* CoPdIrO$_{6}$ (cobalt palladium iridium oxide) (P$\bar{3}$1c, No. 163): r²SCAN+U sizes of spin moments (with spin-orbit coupling, Co) 2.52 μB, sizes of spin moments (with spin-orbit coupling, Ir) 0.89 μB, sizes of spin moments (with spin-orbit coupling, O) 0.17 μB, net spin moment (with spin-orbit coupling) 0.26 μB per formula unit
* glaserite-type K$_{3}$YbV$_{2}$O$_{8}$: r2SCAN sizes of spin moments (with spin-orbit coupling, Yb) 0.86 μB, net spin moment (with spin-orbit coupling) 0.91 μB per formula unit
* intermetallic Ru$_{2}$TaSn (I4/mmm, No. 139): r2SCAN sizes of spin moments (with spin-orbit coupling, Ru) 0.57 μB
* KPbCrF$_{6}$ (potassium lead chromium fluoride) (P$\bar{3}$1c, No. 163): r²SCAN+U sizes of spin moments (with spin-orbit coupling, Cr) 2.42 μB, net spin moment (with spin-orbit coupling) 3.00 μB per formula unit
* La3Mn4Sn4 (Immm): r2SCAN sizes of spin moments (with spin-orbit coupling, Mn) 4.04 μB
* cesium gold uranium telluride Cs2Au2UTe4 (No. 12): r²SCAN+rVV10 sizes of spin moments (with spin-orbit coupling, U) 2.12 μB
* Rb$_{2}$CePu$_{2}$S$_{6}$ (rubidium cerium plutonium sulfide) (C2/m, No. 12): r²SCAN+rVV10 sizes of spin moments (with spin-orbit coupling, Ce) 0.72 μB, sizes of spin moments (with spin-orbit coupling, Pu) 4.30 μB, net spin moment (with spin-orbit coupling) 9.68 μB per formula unit
* NaBaFeAmO$_{6}$ (F$\bar{4}$3m, No. 216): r²SCAN+U sizes of spin moments (with spin-orbit coupling, Fe) 3.81 μB, sizes of spin moments (with spin-orbit coupling, Am) 3.31 μB, net spin moment (with spin-orbit coupling) 7.86 μB per formula unit